Computed values

GGA-PBE run on monoclinic BaBiO3 in C2/m, +1% uniaxial strain along [010] (remark: doubtful: the gap is so narrow that the bands may be crossed or inverted) finished: calculated band gap = 0.05 eV
MACE-MPA-0 (machine-learned potential) run on Mo4AlSe8 in F-43m (remark: without LO-TO splitting) finished: top optical phonon = 316 cm-1
SevenNet-l3i5 (machine-learned potential) run on InGaS2 in P4/mmm finished: lowest optical phonon at the zone centre (negative if imaginary) = 63.09 cm⁻¹
MACE-MPA-0 (machine-learned potential) run on MgHgSeTe in R3m finished: bulk modulus = 37 GPa
GGA-PBEsol run on MnFe2Pt3Ni6 in Pmm2, +3.6% biaxial strain in the (100) plane, other dimensions held finished: net moment = 1.22 μB/atom
rev-vdW-DF2 run on CrPtS4 in P2/m, +0.75% uniaxial strain along [001] finished: density of states within about 0.2 eV of the Fermi level = 0.432 states/eV per atom, spin polarisation near the Fermi level = 42.54 %, largest spin moment on one atom = 2.495 μB, energy relative to the unstrained cell = 0.290 meV/atom, uniaxial stress, positive in tension = 0.792 GPa
GGA-PBEsol run on WMo in Cmmm finished: lattice constant a = 3.146 Å, lattice constant b = 4.459 Å, lattice constant c = 4.433 Å, density = 14.95 g/cm³, mean distance to the nearest neighbour = 2.718 Å, shortest distance from W to its first shell of neighbours = 2.718 Å
PET-OMat-S (machine-learned potential) run on TaNbP2 in Pmm2 (remark: without LO-TO splitting) finished: top optical phonon = 381 cm-1